Calculated properties

## As4Sr3 (space group Fdd2), (010) surface, film thickness 8.9 Å
SevenNet-l3i5 (machine-learned potential) results
γ_surf: 0.43 J/m2

## CrRe2 (space group P-3m1), (0001) surface, film thickness 6.6 Å
PW91 results
remark: doubtful: it includes the strain energy of another functional's geometry
γ_surf: 2.12 J/m2

## GaInS3 (space group C2/m), (001) surface, film thickness 21.0 Å
DFT (r2SCAN) results
γ_surf: 0.77 J/m2

## Cd2HgS5Zn2 (space group R3m), (11-20) surface, film thickness 8.0 Å
r²SCAN+rVV10 results
remark: doubtful: it includes the strain energy of another functional's geometry
γ_surf: 0.47 J/m2

## LiO3Ta (space group Cmcm), (010) surface, film thickness 11.3 Å
DFT (PBEsol) results
γ_surf: 3.14 J/m2

## As2Cu3Pd (space group P-4m2), (001) surface, film thickness 5.9 Å
DFT (LDA) results
γ_surf: 1.00 J/m2

## AlN3Sc2 (space group Cmc21), (100) surface, film thickness 5.3 Å
PW91 results
remark: doubtful: it includes the strain energy of another functional's geometry
γ_surf: 1.41 J/m2

## In3AlN4 (space group P3m1), (11-20) surface, 5.1 Å film
DFT (PBEsol) results
γ_surf: 1.51 J/m2